Calculated properties

formula  case  method  remark  result
dissociation of adsorbed SiH<sub>2</sub>I<sub>2</sub> into adsorbed SiHI<sub>2</sub> and H on the Si-terminated (111) surface of C54-phase TiSi<sub>2</sub> with 8.8 preadsorbed Si atoms per nm²  simulation cell of 1.36 nm² in the surface plane  RPBE//rev-vdW-DF2  not checked against measurements  reaction energy at infinite separation of the adsorbed species -0.58 eV
Al(CH<sub>3</sub>)<sub>3</sub>F* + ZrF<sub>3</sub>* → Al(CH<sub>3</sub>)<sub>2</sub>F* + Zr(CH<sub>3</sub>)F<sub>3</sub>* over Al-terminated ZrAl<sub>3</sub>(110) in the D0_23 structure  -  optB88-vdW//rev-vdW-DF2  this method puts whole depositions too far uphill  reaction energy at infinite separation of the adsorbed species -0.98 eV
the reaction CHCHCHC* → CCHCHC* + H* on Al-terminated Ni2Al3(10-11)  -  optB88-vdW//rev-vdW-DF2  not checked against measurements  reaction energy at infinite separation of the adsorbed species 0.38 eV
the reaction cyclo[CH(Si)CHCHCHCH]* → (Cp)* + Si* on Mo/Si-terminated tetragonal MoSi2(110)  -  RPBE//rev-vdW-DF2  not checked against measurements  reaction energy at infinite separation of the adsorbed species -0.03 eV
bond-breaking step that turns adsorbed CH<sub>3</sub>F into adsorbed CH<sub>3</sub> plus fluorine adatom on Hf/N-terminated HfN(100)  -  optB88-vdW//rev-vdW-DF2  not checked against measurements  reaction energy at infinite separation of the adsorbed species -3.26 eV
the reaction PF3* → PF2* + F* on Si-terminated Mo5Si3(110)  -  optB88-vdW//rev-vdW-DF2  not checked against measurements  reaction energy at infinite separation of the adsorbed species -1.05 eV
O–H bond scission in adsorbed OH on Rh(111) with an O precoverage of 9.9 × 10^14 cm⁻²  simulation cell of 1.01 nm² in the surface plane  RPBE//rev-vdW-DF2  not checked against measurements; the layer rearranges into a higher form than its reference, and a lower one may exist; the search may have missed a lower arrangement of the layer  reaction energy at infinite separation of the adsorbed species 0.69 eV
surface reaction Al(CH<sub>3</sub>)(ads) + H(ads) → Al(ads) + CH<sub>4</sub>(ads) on Al/Ru-terminated RuAl(110)  -  RPBE//rev-vdW-DF2  this method puts whole depositions too far uphill  reaction energy at infinite separation of the adsorbed species 0.62 eV
a-GeSe<sub>2</sub>  reaction Ge-Se + HBr → Ge-Br + H-Se of one molecule with one Ge-Se bond, one bond selected for low E<sub>TS</sub>, r = 2.5 Å, CN(attacked Ge) = 3 Se, CN(leaving Se) = 2 Ge, θ(Ge–Se–Ge) = 93°  rev-vdW-DF2 on r2SCAN+rVV10 geometries  the same calculation in r2SCAN+rVV10 missed its lab check on reaction energies; a learned potential made the glass  reaction energy relative to the gas-phase molecule and the pristine glass (negative = exothermic) -0.26 eV
Ir(CH<sub>2</sub>CHCH<sub>2</sub>)(CO)<sub>3</sub>* dissociation into Ir(CO)<sub>3</sub>* and CH<sub>2</sub>CHCH<sub>2</sub>* on Ir(100)  -  rev-vdW-DF2  this method puts whole depositions too far uphill  reaction energy at infinite separation of the adsorbed species -0.50 eV
otherwise H-covered diamond(111)  reaction SiH2(g) → SiH2* (addition to dangling bonds; one Si atom bonds to the bare site) at a bare C atom, a neighbouring C bears H, 0.88 nm² cell  rev-vdW-DF2//r2SCAN+rVV10  not checked against measurements; a structure isn't fully relaxed  ΔE<sub>rxn</sub> from the separated reactants to the product -2.52 eV
the reaction Ru(CH3C(O)CHC(CH2)O)(acac)2* → Ru(acac)2* + CH3C(O)CHC(CH2)O* on Ru(10-11)  acac: acetylacetonate  rev-vdW-DF2  this method puts whole depositions too far uphill; close to its periodic image, so may depend on the cell's size  reaction energy at infinite separation of the adsorbed species -0.72 eV
a-SnO<sub>2</sub>  reaction Sn-O + H2 → Sn-H + H-O of one molecule with one Sn-O bond, for one representative 2.03 Å Sn–O bond, attacked Sn coordinated by 6 O, leaving O by 3 Sn, at 107° and 127° to the breaking bond  r2SCAN on r2SCAN+rVV10 geometries  the same calculation in r2SCAN+rVV10 missed its lab check on reaction energies; a learned potential made the glass; other bonds change too; the search is unsure in glasses with a metal; reducing the cations instead may be far more favourable; the attacked bond doesn't fully break  reaction energy relative to the gas-phase molecule and the pristine glass (negative = exothermic) 1.21 eV
reaction Si2H6* → SiH3SiH2* + H* on Si-terminated IrSi(011) (axes b < a < c) precovered with 2.5 CH2CHCH2 per nm²  simulation cell of 1.57 nm² in the surface plane  optB88-vdW//rev-vdW-DF2  not checked against measurements; it may split as it lands  reaction energy at infinite separation of the adsorbed species -1.72 eV
Ta(CH<sub>3</sub>O)<sub>5</sub>(NH)* + H* → Ta(CH<sub>3</sub>O)<sub>4</sub>(NH)* + CH<sub>3</sub>OH* on the N-terminated ε-TaN(10-11) surface  -  r2SCAN+rVV10//rev-vdW-DF2  this method puts whole depositions too far uphill  reaction energy at infinite separation of the adsorbed species 0.51 eV
the reaction SiFCH3* → SiCH3* + F* on Si-terminated HfSi(210) (axes b < c < a)  -  rev-vdW-DF2  not checked against measurements  reaction energy at infinite separation of the adsorbed species 0.09 eV